crystal  system  functional  length of the newly formed Ge-Br bond in the product [Å]
Ge(100)-(2×1), with one F on each dimer atom  etch step (*Ge)2(*GeF)GeF + Br(g) → (*Ge)2GeBrF + *GeF• (Br• breaking the Ge-Ge dimer bond), 1.28 nm² cell  r2SCAN+rVV10  2.31